Computed values

Formula  Space group  Case  Functional  out-of-plane displacement of outer boron atoms (positive away from the slab centre) [angstrom]  out-of-plane displacement of outer cobalt atoms (positive away from the slab centre) [angstrom]
Mo$_2$CoB$_2$  Immm, No. 71  (001) facet, top layer half a layer of CoB$_2$, then Mo  r²SCAN  -0.26  -0.04